Simulation summary

We ran r2SCAN on Ta5Pt (C2/m) (-0.75% biaxial strain in the (100) plane) and found that its lattice parameter a is 10.32 Å, its cell parameter along the b axis is 3.347 Å, its c-axis length is 6.353 Å, its volumetric mass density is 17.55 g cm⁻³, its average nearest-neighbour interatomic distance is 2.814 Å and its minimum first-shell distance around Ta is 2.813 Å.
When W3NbSi2C6 (P3m1, trigonal) is calculated with r2SCAN (remark: without LO-TO splitting), the maximum zone-center phonon frequency (no LO-TO splitting) is 763 1/cm.
We ran rSCAN on TaZr2W3C3 (P3m1) and found that its formation energy is -0.4 eV per atom.
When MgZn2Se3 (P31m, trigonal) (lattice fixed to that of MgZn2S3) is calculated with HSE06, the calculated band gap is 3.4 eV.
When SnMn2S6 (P-3m1, trigonal) is calculated with r2SCAN+rVV10, the magnetization M is 0.7 μB/atom.
We ran r2SCAN on Sc2Ir3Ga (R-3m, rhombohedral) and found that its (ρλ)_c is 8.255 10⁻¹⁶ Ω m².
We ran PBEsol on Pb4SeS2Te (Cmmm, orthorhombic) and found that its Debye temperature from elastic constants is 208.0 K.
When H2InIBr4 (P1, triclinic) is calculated with HSE06+D3(BJ), the calculated band gap is 3.5 eV.